DFT results

rev-vdW-DF2 predicts that the reaction MoF<sub>5</sub>* → MoF<sub>4</sub>* + F* on Si-terminated tetragonal MoSi<sub>2</sub>(112) precovered with 6.5 CH<sub>3</sub> per nm² (supercell area of 1.24 nm²) (remark: the layer has a lower arrangement that the search missed; the saddle has no imaginary mode on a rigid slab; the surface itself rearranges; the layer rearranges into a higher form than its reference, and a lower one may exist; may include a further rebuilding of the surface) has a Mo-F distance in the transition state (breaking bond) of 3.29 Å, a net Bader charge on the adsorbate in the transition state of -2.50 e and a zero-point correction to the forward barrier of -0.01 eV.